K3SeO4H (space group P-43m) | r2SCAN (remark: doubtful: two programs disagree under PBEsol) | mean electron mass 1.69 m_e
Cd<sub>4</sub>ZnS<sub>3</sub>Se<sub>2</sub> (space group R3m) | PBEsol | mean electron mass 0.09 m_e